Relaxed structures from a DFT study of an Al vacancy near the interface of Si3N4 on the polar faces of Al0.25Ga0.75N

They can include metastable forms and reference structures, such as a clean host or a free molecule. Learned potentials proposed many of the starting structures, and made any amorphous part.

A periodic cell (Al19Ga55H21N146Si50, charge +2, net moment 3 μB), relaxed in HSE06:
291
Lattice="11.4786 0 0 -0.4415 11.4701 0 -0.3003 -0.2072 23.7841" pbc="T T T"
H 7.248 10.336 0.007
N 10.191 1.211 0.468
N 0.031 6.636 0.527
N 9.171 4.412 0.669
N 6.086 5.037 0.746
N 6.987 1.99 0.786
N 3.829 2.725 0.817
N 0.741 3.528 0.829
N 2.121 8.914 0.824
N 10.558 9.69 0.809
N 4.304 11.086 0.764
N 8.292 7.38 0.902
N 5.239 8.053 0.884
N 1.632 0.43 0.964
N 3.077 5.812 1.047
N 7.458 10.432 0.989
Ga 8.739 2.503 1.226
Al 0.386 1.678 1.346
Ga 10.117 7.872 1.312
Al 9.238 10.978 1.29
Ga 6.535 0.288 1.412
Ga 3.366 0.892 1.419
Ga 5.69 3.199 1.38
Ga 10.935 4.879 1.383
Ga 7.841 5.58 1.426
Al 4.848 6.297 1.447
Ga 1.703 7.121 1.386
Al 0.825 10.205 1.407
Ga 2.537 4.004 1.459
Ga 6.99 8.65 1.53
Ga 3.903 9.346 1.476
N 8.782 2.529 3.238
N 9.217 10.944 3.21
N 0.352 1.772 3.268
N 5.658 3.334 3.338
N 10.955 4.862 3.295
N 4.799 6.333 3.343
N 1.74 7.108 3.345
N 10.096 7.848 3.273
N 0.856 10.079 3.319
N 6.525 0.217 3.359
N 3.489 0.969 3.374
N 2.575 4.088 3.377
N 7.816 5.559 3.351
N 6.939 8.62 3.437
N 3.894 9.328 3.397
Ga 1.68 0.457 3.883
Ga 10.077 1.249 3.914
Ga 6.993 2.023 3.917
Ga 0.787 3.543 3.945
Ga 9.191 4.295 3.941
Ga 10.528 9.656 3.904
Ga 3.911 2.77 3.967
Al 6.087 5.06 3.963
Al 3.036 5.84 3.957
Ga -0.051 6.618 3.985
Ga 8.324 7.351 3.967
Al 5.21 8.096 4.003
Al 2.145 8.866 3.977
Ga 7.447 10.444 3.958
Ga 4.349 11.15 4.012
N 6.1 5.059 5.846
N 1.687 0.472 5.895
N 10.075 1.234 5.863
N 6.974 1.97 5.893
N 3.888 2.775 5.9
N 0.777 3.573 5.89
N 9.248 4.311 5.891
N 2.996 5.855 5.856
N -0.031 6.579 5.931
N 8.331 7.371 5.902
N 5.187 8.136 5.881
N 2.169 8.853 5.871
N 10.519 9.662 5.852
N 7.417 10.464 5.912
N 4.368 11.129 5.96
Al 6.543 0.222 6.524
Ga 3.46 0.975 6.489
Ga 0.363 1.761 6.472
Ga 8.749 2.51 6.501
Ga 5.663 3.275 6.525
Ga 2.566 4.06 6.521
Al 10.976 4.821 6.511
Ga 7.87 5.571 6.489
Ga 4.778 6.334 6.521
Al 1.717 7.108 6.496
Ga 10.104 7.89 6.527
Ga 6.973 8.654 6.498
Al 3.893 9.372 6.514
Ga 0.821 10.142 6.473
Ga 9.204 10.927 6.53
N 6.544 0.222 8.434
N 3.711 1.097 8.414
N 0.186 1.94 8.405
N 8.73 2.521 8.447
N 10.983 4.825 8.409
N 7.828 5.568 8.424
N 1.73 7.095 8.385
N 6.943 8.635 8.443
N 3.922 9.335 8.413
N 0.766 9.914 8.416
N 5.636 3.316 8.485
N 2.613 4.024 8.484
N 4.829 6.329 8.475
N 10.095 7.925 8.471
N 9.208 10.925 8.49
Ga 9.193 4.325 9.028
Ga -0.045 6.631 9.033
Ga 8.305 7.366 9.02
Al 5.23 8.097 9.04
Ga 10.011 1.232 9.13
Ga 6.961 2.013 9.096
Al 3.92 2.837 9.144
Al 6.117 5.057 9.057
Ga 3.033 5.832 9.101
Ga 7.424 10.408 9.09
Ga 4.34 11.104 9.097
Ga 0.854 3.602 9.155
Ga 2.196 8.83 9.154
Ga 10.506 9.702 9.241
N 9.194 4.32 10.949
N 6.129 5.012 10.946
N 8.342 7.388 10.925
N 5.208 8.101 10.925
N 3.901 2.773 11.029
N 2.969 5.848 11.042
N -0.016 6.654 10.952
N 7.439 10.415 11.047
N 4.252 11.06 11.027
N 10.063 1.299 11.062
N 7.033 1.988 11.062
N 0.819 3.52 11.127
N 2.179 8.818 11.105
N 10.559 9.763 11.234
N 1.691 0.473 11.544
Ga 10.954 4.888 11.54
Ga 6.481 0.171 11.603
Al 0.318 1.763 11.636
Al 8.776 2.593 11.586
Ga 7.861 5.628 11.595
Ga 4.788 6.282 11.574
Ga 10.092 7.898 11.619
Ga 6.984 8.6 11.581
Al 3.931 9.27 11.649
Ga 5.683 3.249 11.662
Al 1.671 7.069 11.695
Ga 3.539 0.994 11.784
Ga 2.606 4.075 11.811
Ga 9.126 11.028 11.802
Ga 0.928 10.059 11.985
H 0.35 1.456 13.228
N 6.109 -0.014 13.421
H 3.927 1.203 13.369
N 8.962 2.942 13.386
N 10.801 5.194 13.462
N 8.085 5.765 13.502
N 5.012 6.104 13.463
N 9.995 7.808 13.504
N 6.983 8.269 13.46
N 1.396 7.138 13.56
N 4.057 8.68 13.579
N 5.589 3.154 13.73
N 2.956 4.275 13.672
N 9.033 -0.002 13.815
H -0.013 4.527 13.884
Si 9.158 4.562 13.942
N 1.572 9.792 13.867
H 6.553 3.401 13.972
Si 8.398 7.407 14.022
H 4.259 9.606 13.987
Si -0.213 6.833 14.131
Si 5.494 7.609 14.059
Si 4.56 4.651 14.227
H 0.466 2.636 14.338
Si 5.569 1.329 14.423
Si 2.389 8.315 14.351
H 9.326 10.979 14.379
Si 6.96 11.19 14.498
Si 8.835 1.728 14.579
N 0.56 3.39 15.021
N 7.249 1.385 15.13
Si 2.182 3.903 15.142
Si 0.905 10.593 15.147
N 1.529 0.801 15.383
N 10.679 10.644 15.55
N 9.207 4.311 15.606
N 3.378 2.737 15.712
N 8.468 7.851 15.723
N 4.657 0.456 15.77
N 10.104 1.835 15.769
N 5.694 7.65 15.766
N 6.593 10.176 15.795
N -0.382 6.785 15.877
Si 10.62 3.456 16.04
N 4.705 4.833 15.955
N 2.812 8.034 16.033
Si -0.097 0.803 16.148
Si 3.029 1.176 16.152
H 9.032 5.095 16.218
N 1.951 5.25 16.265
Si 7.04 8.588 16.3
Si 4.54 3.34 16.848
Si 9.81 7.581 16.759
Si 4.382 7.927 16.765
N 1.291 10.026 16.778
Si 5.272 10.864 16.781
H 6.408 2.042 16.919
Si 0.495 5.748 17.017
Si 3.446 5.394 17.066
Si -0.363 10.198 17.172
N 4.249 9.573 17.39
N 11.071 4.213 17.48
Si 2.518 9.16 17.465
N 5.691 2.35 17.581
H 6.815 6.049 17.704
N 2.592 1.357 17.795
N 10.304 8.91 17.804
N -0.144 0.316 17.871
N 6.851 0.119 18.035
N 9.408 6.429 17.952
N 4.062 6.699 17.965
N 7.087 8.766 18.014
N 3.504 4.005 18.069
H 2.034 0.62 18.197
H 8.751 2.149 18.525
N 0.611 6.743 18.451
Si 7.936 5.995 18.657
Si 7.373 10.359 18.735
Si 2.672 2.733 18.798
Si 10.07 3.891 18.92
Si 5.916 1.275 19.008
N 9.651 2.211 18.99
N 8.364 4.432 19.209
Si 10.573 6.515 19.235
N 2.118 8.844 19.199
Si 10.361 0.685 19.28
N 8.979 10.671 19.364
Si 10.112 9.297 19.5
Si 6.504 8.125 19.573
Si 4.28 6.284 19.679
N 4.985 -0.062 19.815
N 1.298 3.034 19.828
Si 1.611 7.266 19.792
N 3.8 2.303 19.996
N 5.43 4.912 20.042
N 10.941 4.982 19.952
N 2.571 5.862 20.141
N 7.5 6.863 20.108
N 4.898 7.928 20.131
N 6.391 2.486 20.227
N 9.905 7.773 20.183
N 6.641 9.755 20.174
Si 7.106 4.053 20.288
N 2.141 0.318 20.364
Si 1.721 10.063 20.431
Si 1.14 4.663 20.468
N -0.022 9.888 20.453
Si 3.774 0.736 20.649
Si 4.892 3.372 20.606
Si 4.789 9.741 20.652
Si 1.131 1.599 20.9
N 10.992 0.937 21.002
H -0.379 10.702 20.965
Si 8.691 7.378 21.319
N 0.705 7.369 21.412
H 0.162 8.231 21.357
N 3.145 9.889 21.527
Si 7.269 10.091 21.766
N 8.377 0.279 22.016
N 7.349 4.322 22.031
N 0.798 4.839 22.201
N 9.545 6.03 22.217
N 8.203 8.741 22.187
H 7.566 0.833 22.307
N 4.072 0.945 22.331
N 4.498 3.659 22.268
N 5.538 10.148 22.262
Si 9.812 1.256 22.36
N 1.664 2.298 22.396
N 10.112 3.04 22.379
H 5.461 6.151 22.39
Si -0.173 6.242 22.472
Si 8.959 4.408 22.677
Si 5.772 4.755 22.763
Si 4.057 10.832 22.794
Si 3.419 2.412 22.872
Si 0.362 3.349 22.88
H 1.88 8.697 23.587
H 10.207 9.462 23.57
H 7.938 7.349 23.676
H 4.99 7.917 23.65

A periodic cell (Al19Ga55H21N146Si50, charge +1), relaxed in HSE06:
291
Lattice="11.4786 0 0 -0.4415 11.4701 0 -0.3003 -0.2072 23.7841" pbc="T T T"
H 7.266 10.321 0.016
N 10.197 1.209 0.472
N 0.038 6.638 0.53
N 9.172 4.415 0.675
N 6.99 1.989 0.797
N 3.831 2.723 0.829
N 0.748 3.53 0.835
N 6.089 5.036 0.759
N 2.121 8.909 0.839
N 10.562 9.689 0.819
N 4.306 11.085 0.771
N 8.303 7.38 0.914
N 5.245 8.049 0.907
N 1.635 0.426 0.976
N 3.1 5.817 0.959
N 7.465 10.427 0.999
Ga 8.741 2.508 1.231
Ga 10.137 7.864 1.319
Al 9.245 10.976 1.299
Ga 6.538 0.284 1.415
Ga 3.367 0.903 1.427
Al 0.4 1.69 1.35
Ga 5.688 3.202 1.384
Ga 2.578 4.105 1.441
Ga 10.949 4.884 1.384
Ga 7.832 5.582 1.433
Al 4.765 6.277 1.444
Ga 1.786 7.059 1.361
Al 0.836 10.195 1.415
Ga 6.986 8.639 1.538
Ga 3.902 9.334 1.482
N 8.785 2.53 3.245
N 9.22 10.946 3.22
N 0.351 1.77 3.274
N 5.663 3.334 3.348
N 10.959 4.862 3.3
N 10.098 7.849 3.283
N 0.857 10.083 3.33
N 6.528 0.216 3.366
N 3.494 0.965 3.384
N 2.574 4.069 3.391
N 7.825 5.558 3.361
N 4.826 6.34 3.37
N 1.73 7.121 3.363
N 6.947 8.623 3.449
N 3.899 9.328 3.409
Ga 1.683 0.458 3.878
Ga 10.082 1.251 3.915
Ga 6.993 2.025 3.915
Ga 0.802 3.545 3.938
Ga 9.2 4.298 3.939
Al 3.042 5.842 3.904
Ga 10.533 9.654 3.905
Ga 3.905 2.775 3.963
Al 6.088 5.068 3.965
Ga -0.036 6.622 3.981
Ga 8.329 7.351 3.967
Al 5.216 8.087 4.006
Al 2.143 8.858 3.977
Ga 7.451 10.444 3.959
Ga 4.35 11.145 4.012
N 3 5.856 5.843
N 1.689 0.474 5.897
N 10.079 1.234 5.87
N 6.979 1.969 5.898
N 3.894 2.773 5.907
N 0.777 3.572 5.896
N 9.251 4.31 5.897
N 6.107 5.056 5.855
N -0.033 6.578 5.939
N 8.334 7.372 5.909
N 5.192 8.14 5.891
N 2.171 8.859 5.88
N 10.521 9.662 5.859
N 7.42 10.465 5.919
N 4.371 11.131 5.967
Al 6.545 0.223 6.522
Ga 3.461 0.977 6.486
Ga 0.369 1.763 6.469
Ga 8.752 2.511 6.498
Ga 5.665 3.275 6.52
Ga 2.57 4.067 6.502
Al 10.98 4.821 6.508
Ga 7.873 5.57 6.487
Ga 4.775 6.332 6.505
Al 1.723 7.105 6.48
Ga 10.108 7.888 6.524
Ga 6.975 8.653 6.495
Al 3.895 9.373 6.512
Ga 0.825 10.146 6.471
Ga 9.207 10.927 6.528
N 6.543 0.223 8.438
N 3.701 1.096 8.418
N 0.198 1.931 8.41
N 8.734 2.52 8.45
N 10.984 4.823 8.412
N 7.831 5.568 8.427
N 1.732 7.098 8.38
N 6.945 8.636 8.446
N 3.924 9.336 8.416
N 0.768 9.926 8.421
N 5.638 3.314 8.488
N 2.616 4.027 8.48
N 4.831 6.33 8.473
N 10.096 7.926 8.474
N 9.207 10.925 8.493
Ga 9.195 4.326 9.024
Ga -0.041 6.631 9.025
Ga 8.307 7.367 9.016
Al 5.23 8.096 9.033
Ga 10.015 1.232 9.125
Ga 6.963 2.014 9.092
Al 3.919 2.839 9.136
Ga 0.86 3.602 9.145
Al 6.117 5.058 9.051
Ga 3.035 5.834 9.091
Ga 2.196 8.832 9.147
Ga 7.424 10.408 9.087
Ga 4.338 11.106 9.093
Ga 10.508 9.702 9.237
N 9.195 4.321 10.949
N 6.129 5.013 10.944
N -0.015 6.656 10.949
N 8.342 7.389 10.924
N 5.208 8.101 10.923
N 3.901 2.775 11.026
N 2.968 5.85 11.038
N 7.438 10.416 11.048
N 4.254 11.061 11.026
N 10.065 1.299 11.062
N 7.034 1.989 11.063
N 0.82 3.522 11.123
N 2.179 8.818 11.103
N 10.558 9.764 11.235
N 1.692 0.472 11.527
Ga 10.955 4.889 11.533
Ga 6.481 0.172 11.601
Al 0.322 1.763 11.622
Al 8.777 2.594 11.582
Ga 7.861 5.629 11.59
Ga 4.787 6.283 11.569
Ga 10.092 7.898 11.615
Ga 6.984 8.6 11.577
Al 3.93 9.27 11.642
Ga 5.682 3.25 11.655
Al 1.671 7.07 11.691
Ga 3.539 0.995 11.778
Ga 2.606 4.077 11.805
Ga 9.126 11.028 11.798
Ga 0.928 10.06 11.979
H 0.376 1.446 13.213
N 6.107 -0.011 13.421
H 3.917 1.203 13.363
N 8.962 2.942 13.383
N 10.8 5.196 13.458
N 8.083 5.766 13.499
N 5.01 6.105 13.461
N 9.992 7.809 13.502
N 6.98 8.27 13.457
N 1.394 7.14 13.557
N 4.055 8.681 13.576
N 5.586 3.155 13.729
N 2.954 4.278 13.668
N 9.03 -0.001 13.815
H -0.014 4.529 13.88
Si 9.157 4.564 13.937
N 1.569 9.794 13.865
H 6.55 3.403 13.97
Si 8.395 7.408 14.02
H 4.256 9.608 13.983
Si -0.216 6.835 14.128
Si 5.491 7.611 14.057
Si 4.557 4.653 14.224
H 0.467 2.634 14.334
Si 2.386 8.317 14.349
Si 5.568 1.332 14.423
H 9.323 10.981 14.379
Si 6.957 11.192 14.498
Si 8.833 1.73 14.576
N 0.558 3.391 15.013
N 7.248 1.389 15.129
Si 2.18 3.905 15.139
Si 0.901 10.593 15.147
N 1.525 0.8 15.382
N 10.676 10.644 15.55
N 9.205 4.31 15.6
N 3.373 2.738 15.707
N 8.464 7.854 15.721
N 4.654 0.458 15.768
N 10.105 1.835 15.763
N 5.69 7.653 15.764
N 6.59 10.179 15.795
N -0.387 6.786 15.874
Si 10.619 3.456 16.034
N 4.699 4.834 15.952
N 2.808 8.035 16.03
Si -0.099 0.803 16.151
Si 3.026 1.178 16.151
H 9.033 5.094 16.214
N 1.946 5.253 16.261
Si 7.036 8.591 16.302
Si 4.534 3.342 16.846
Si 9.805 7.581 16.759
Si 4.378 7.927 16.765
N 1.287 10.024 16.776
Si 5.269 10.866 16.785
H 6.407 2.046 16.922
Si 0.49 5.749 17.017
Si 3.44 5.395 17.066
Si -0.367 10.198 17.174
N 4.244 9.574 17.386
N 11.068 4.213 17.473
Si 2.513 9.159 17.468
N 5.685 2.352 17.579
H 6.813 6.053 17.701
N 2.587 1.359 17.791
N 10.297 8.912 17.801
N -0.147 0.317 17.87
N 9.403 6.428 17.949
N 6.842 0.122 18.036
N 4.059 6.7 17.963
N 7.081 8.77 18.014
N 3.496 4.004 18.062
H 2.039 0.62 18.201
N 0.604 6.748 18.445
H 8.727 2.15 18.564
Si 7.931 5.995 18.657
Si 7.365 10.363 18.738
Si 2.673 2.732 18.801
Si 10.061 3.892 18.913
Si 5.901 1.281 19.014
N 9.649 2.212 18.982
N 8.356 4.432 19.204
Si 10.569 6.515 19.235
N 2.113 8.843 19.198
Si 10.36 0.687 19.285
N 8.975 10.674 19.36
Si 10.104 9.298 19.5
Si 6.5 8.126 19.577
Si 4.275 6.28 19.683
N 4.979 -0.065 19.815
N 1.302 3.032 19.83
Si 1.604 7.264 19.795
N 10.934 4.98 19.937
N 3.818 2.293 19.98
N 5.424 4.907 20.032
N 2.564 5.86 20.131
N 7.497 6.862 20.106
N 4.894 7.928 20.129
N 6.398 2.486 20.226
N 9.896 7.774 20.177
N 6.638 9.755 20.176
Si 7.104 4.057 20.296
N 2.138 0.32 20.362
N -0.027 9.891 20.445
Si 1.718 10.064 20.433
Si 1.129 4.66 20.472
Si 4.895 3.368 20.613
Si 3.771 0.732 20.656
Si 4.784 9.742 20.658
Si 1.128 1.601 20.909
N 10.989 0.936 21.003
H -0.383 10.706 20.959
Si 8.69 7.375 21.324
N 0.696 7.364 21.402
H 0.151 8.224 21.351
N 3.141 9.892 21.526
Si 7.264 10.093 21.771
N 8.375 0.278 22.02
N 7.345 4.326 22.034
N 0.774 4.83 22.185
N 9.543 6.03 22.214
N 8.2 8.743 22.181
H 7.567 0.829 22.326
N 4.066 0.945 22.334
N 4.506 3.647 22.268
N 5.533 10.152 22.26
Si 9.81 1.259 22.373
N 1.664 2.297 22.399
N 10.105 3.037 22.382
H 5.463 6.147 22.389
Si -0.17 6.24 22.489
Si 8.955 4.408 22.685
Si 5.76 4.757 22.785
Si 4.053 10.834 22.804
Si 3.419 2.417 22.891
Si 0.364 3.351 22.893
H 1.888 8.691 23.603
H 10.217 9.462 23.581
H 7.946 7.341 23.69
H 4.978 7.892 23.672
